{"formula": "orthorhombic ZnCrN₂", "sg": "Pna2₁", "xc": "r²SCAN", "density ρ [g cm⁻³]": 5.37, "formation energy with respect to competing phases [meV/atom]": 57, "cohesive energy [eV per atom]": 4.05, "N(E_F) [per eV per atom]": 0.08}
{"formula": "Hf2CN", "sg": "P4/mmm", "xc": "r²SCAN", "density ρ [g cm⁻³]": 13.22, "formation energy with respect to competing phases [meV/atom]": 12, "cohesive energy [eV per atom]": 7.84, "N(E_F) [per eV per atom]": 0.21}
{"formula": "Mn2Ga2Ge", "sg": "C2/m", "xc": "r²SCAN", "density ρ [g cm⁻³]": 6.79, "formation energy with respect to competing phases [meV/atom]": 96, "cohesive energy [eV per atom]": 3.29, "N(E_F) [per eV per atom]": 0.34}
{"formula": "Au4SnO4", "sg": "P42/n", "xc": "r²SCAN", "density ρ [g cm⁻³]": 10.47, "formation energy with respect to competing phases [meV/atom]": 295, "cohesive energy [eV per atom]": 3.53}
{"formula": "monoclinic PbCu₂CdTe₃Se", "sg": "Cm", "xc": "r2SCAN+rVV10", "density ρ [g cm⁻³]": 6.48, "formation energy with respect to competing phases [meV/atom]": 107, "cohesive energy [eV per atom]": 3.09, "N(E_F) [per eV per atom]": 0.18}
{"formula": "monoclinic Mg₂Mn(PO₄)₂", "sg": "P2₁/c", "xc": "r2SCAN+U", "density ρ [g cm⁻³]": 2.96, "formation energy with respect to competing phases [meV/atom]": 4}
{"formula": "orthorhombic KCuS", "sg": "Pnma", "xc": "r²SCAN", "density ρ [g cm⁻³]": 2.54, "formation energy with respect to competing phases [meV/atom]": -7, "cohesive energy [eV per atom]": 3.43}
{"formula": "γ-Cu₃SbS₃", "xc": "r2SCAN+rVV10", "density ρ [g cm⁻³]": 5.20, "formation energy with respect to competing phases [meV/atom]": 43, "cohesive energy [eV per atom]": 3.76, "experimental value": "Cu3SbS3 (skinnerite, P21/c): density = 5.1 g/cm³ (calculated from X-ray cell)"}